[r2SCAN molecular dynamics] bromine-modified reconstructed m-HfO2(001), with O replaced by 2 Br (0.9 per 100 Å²), recoil ejection of Hf from the surface, surface-normal outward recoil, Er = 14.96 eV, Hf with 5 Hf-O / 1 Hf-Br bonds to the surface, 1.92 Å below the topmost atom, lateral cell 1.06 nm², 0 K, one trajectory (remark: may be off, as the trajectory didn't conserve energy well): emission angle θ with respect to the surface normal as the HfO2 comes clear = 35 deg, in-plane centre-of-mass kinetic energy of the HfO2 group as it comes free = 0.36 eV, E_kin (rot. + vib.) of the outgoing HfO2 as it escapes the surface = 1.14 eV, instantaneous kinetic energy of the substrate atoms as the HfO2 breaks clear = 1.95 eV, largest displacement of any substrate atom when the HfO2 fragment breaks free of the surface = 2.04 Å